When monoclinic C6 O5 P2 (C2) is calculated with r2SCAN, the net spin moment is 0.00 Bohr magnetons per atom. When orthorhombic I1 La1 Se1 (Pmmn) is calculated with PBE, the crystallographic density Dx is 4.10 g/cc and the cohesive energy of the solid is 4.54 eV per atom.